Computed values

[r²SCAN] Pt3Ge (space group Imma): maximum ρλ over the transport axes = 61.0 ×10⁻¹⁶ Ω m²